* CdCo2F6(10-10) (space group P-31m, #162), thickness t = 13.4 Å: DFT (PBEsol) electron affinity 4.96 eV
* InGa5Se2S4 (space group Cm, #8), 2D sheet, N = 2 layers: rVV10 (remark: doubtful) electron affinity 4.95 eV
* FeTa2O6(010) (space group C2/m, #12), thickness t = 7.5 Å: DFT (PBEsol) electron affinity 3.60 eV
* BaZnSe2(101) (space group P4_2/m, #84), thickness t = 4.3 Å: DFT (PBEsol) electron affinity 2.94 eV